[DFT (r2SCAN)] MgSi2B12 (No. 62): magnesium electric field gradient (Vzz) = 2.13 ×10²¹ V/m², asymmetry parameter η of the Mg EFG tensor = 0.25, modulus of the magnesium nuclear quadrupole coupling e²Qq/h = 10.2 MHz, highest nuclear quadrupole resonance frequency of magnesium = 3.03 MHz
[DFT (r2SCAN)] K2Zn(H2P2O7)2·2H2O (No. 2): bulk/shear modulus ratio = 1.87, compressional wave velocity = 4.19 km s⁻¹, transverse wave speed cT = 2.34 km s⁻¹, Debye velocity = 2.61 km s⁻¹, Debye temperature = 344 K, minimum lattice thermal conductivity κ_min = 0.97 W/m·K
[hybrid DFT (HSE06)] CsKV2Cl8 (No. 148): maximum absolute site-projected moment within V spheres = 1.66 μ_B
[r2SCAN+U] InWOF2 (P4/mmm): ΔHf = -1.68 eV atom⁻¹